Calculated properties

Crystal	Space group	Method	Remark	Result
bilayer with MoTeS on top of WSi$_2$N$_4$	-	r²SCAN+rVV10 with HSE06 band edges	-	electron barrier from the lower sheet into the upper -1.82 eV
Cmce BaB$_2$Se$_6$(001) covered by Fm$\bar{3}$m ScS(100)	-	r²SCAN+rVV10 with HSE06 band edges	this method failed a lab check: a barrier's change between two metals on one substrate	electron barrier 1.04 eV; hole barrier 1.55 eV
I4/mmm TiAl3(001) on F-43m CdSe(100)	-	r²SCAN+rVV10 with HSE06 band edges	this method failed a lab check: a barrier's change between two metals on one substrate	electron barrier -0.484 eV; hole barrier 1.87 eV
Cmcm ZrGe2(010) on Fm-3m TiC(100)	-	r²SCAN+rVV10	-	work of separation 2.46 J/m²; shortest distance across 1.99 Å; contact potential -0.988 eV
Fm$\bar{3}$m BaSe(100)/Pnma TlF$_3$(010) junction	-	r²SCAN+rVV10	-	work of separation 0.901 J/m²; shortest distance across 2.56 Å; interface dipole -2.69 eV
Pmc21 ScAlN2(010) [wurtzite (10-10)] on P-3m1 HfSe2(0001)	-	r²SCAN+rVV10 with HSE06 band edges	-	valence offset (film less substrate) -0.197 eV; conduction offset (film less substrate) 3.01 eV
P6$_3$/mmc Ti$_2$AlC(0001)/Pn$\bar{3}$m SiC$_2$N$_4$(111) junction	-	r²SCAN+rVV10	-	shortest distance across 2.07 Å
Fd$\bar{3}$m TiW(110) [bcc (110)]/Pm$\bar{3}$m ErMg(110) junction	-	r²SCAN+rVV10	-	work of separation 3.04 J/m²; shortest distance across 2.95 Å; contact potential 0.815 eV
In0.125Ga0.875N/In0.125Al0.25Ga0.625N on GaN(0001)	-	HSE06 + spin-orbit coupling	this method failed a lab check: barrier for holes	hole barrier from the first layer into the second 0.196 eV
P6$_3$/mmc Cr$_2$AlC(0001)/Pm$\bar{3}$m NiAl(110) junction	-	r²SCAN+rVV10	-	work of separation 4.41 J/m²; shortest distance across 2.35 Å; contact potential -0.229 eV
Ia$\bar{3}$ Dy$_2$O$_3$(110) with an I23 Bi$_{12}$GeO$_{20}$(110) overlayer	-	r²SCAN+rVV10 with HSE06 band edges	4f levels left out	valence offset (film less substrate) 0.436 eV; conduction offset (film less substrate) -1.68 eV
MgS$_{1-x}$Te$_x$ (x = 0.9375)–Cd$_{0.625}$Mg$_{0.375}$S$_{0.1875}$Te$_{0.8125}$ heterointerface, coherently strained to (001)-oriented CdTe	-	HSE06 + spin-orbit coupling	-	electron barrier from the first layer into the second -0.800 eV; hole barrier from the first layer into the second -0.380 eV; calculated first layer's gap 2.81 eV; calculated second layer's gap 1.63 eV
P4/mmm MnPt(001)/Pm$\bar{3}$m CsPbBr$_3$(100) junction	-	r²SCAN+rVV10	-	shortest distance across 2.76 Å; interface dipole 0.349 eV
Gd on ZnTe(001)	-	r²SCAN	-	interface energy -2.41 J/m²
amorphous Mg0.6Zr0.4O1.4 on GaN	-	r²SCAN	a learned potential made the glass	insulator density 4.09 g/cm³; insulator's optical permittivity 3.58
R$\bar{3}$ MgTiO$_3$(10$\bar{1}$4) with an Ia$\bar{3}$ Y$_2$O$_3$(110) overlayer	-	r²SCAN+rVV10 with HSE06 band edges	-	valence offset (film less substrate) 0.794 eV; conduction offset (film less substrate) 1.21 eV
P2$_1$ HfZrO$_4$(001) [ferroelectric hafnia (100)] covered by I4/mcm Mo$_5$Ge$_3$(100)	-	r²SCAN+rVV10 with HSE06 band edges	this method failed a lab check: a barrier's change between two metals on one substrate	electron barrier 1.35 eV; hole barrier 4.37 eV
P$\bar{3}$m1 Ta$_2$C(0001)/R$\bar{3}$m B$_6$P(01$\bar{1}$2) junction	-	r²SCAN+rVV10	this method failed a lab check: work of separation	work of separation 5.03 J/m²
Fm$\bar{3}$m BaO(100)/Fd$\bar{3}$m Ge(100) junction, fit 3	-	r²SCAN+rVV10	-	work of separation 0.727 J/m²; shortest distance across 1.82 Å; interface dipole -2.09 eV
I4/mmm In(001)/Pm$\bar{3}$m MgAg(100) junction	-	r²SCAN+rVV10	-	work of separation 1.86 J/m²; shortest distance across 2.94 Å; contact potential -0.335 eV
WS$_2$ monolayer contacted by Rh(110)	-	r²SCAN+rVV10 with HSE06 band edges	this method failed a lab check: a barrier's change between two contacts, against spectra	electron barrier 0.925 eV; hole barrier 1.14 eV
Pm-3n V3Sn(111) on Pnma TaVO5(010)	-	r²SCAN+rVV10	this method failed a lab check: work of separation	work of separation 2.75 J/m²
Hf2NiGa3	R-3m	r²SCAN	the crystal is unstable	energy given off on taking up solid Mg 1.34 eV per Mg atom
Fm-3m Ag(100) on Pbcm PbO(100)	-	r²SCAN+rVV10	-	shortest distance across 2.92 Å; interface dipole 0.924 eV
Pm-3m SrHg(110) on P213 RhSi(110)	-	r²SCAN+rVV10	-	work of separation 1.98 J/m²; shortest distance across 2.80 Å; contact potential -2.14 eV
calcium nickel phosphide (CaNi$_4$P$_3$)	P4/mmm, no. 123	r²SCAN+rVV10	-	work of adhesion to sapphire(0001) by r2SCAN+rVV10 1.70 J/m²
BaTiO3/PbTiO3 on SrTiO3(001)	-	a dielectric-dependent hybrid + spin-orbit coupling	-	hole barrier from the first layer into the second -0.886 eV; calculated first layer's gap 3.20 eV; calculated second layer's gap 2.41 eV
P6$_3$mc CdSe(11$\bar{2}$0)/Pnma Ca$_2$Si(001) junction	-	r²SCAN+rVV10	-	work of separation 1.12 J/m²; shortest distance across 2.43 Å; interface dipole 1.52 eV
P6/mmm ThIr$_5$(10$\bar{1}$0)/P$\bar{3}$m1 SrMg$_2$As$_2$(0001) junction, fit 2	-	r²SCAN+rVV10	-	shortest distance across 2.42 Å; interface dipole 2.42 eV
bilayer with Cu$_2$WS$_4$ on top of WSe$_2$	-	r²SCAN+rVV10 with HSE06 band edges	this method failed a lab check: barrier for holes	hole barrier from the lower sheet into the upper 1.08 eV
CdI2 on HfNCl	-	r²SCAN+rVV10 with HSE06 band edges	-	electron barrier from the lower sheet into the upper 0.571 eV
Sb(0001) on a SrSnO$_3$(001) substrate	-	r²SCAN+rVV10 with HSE06 band edges	-	electron barrier 0.299 eV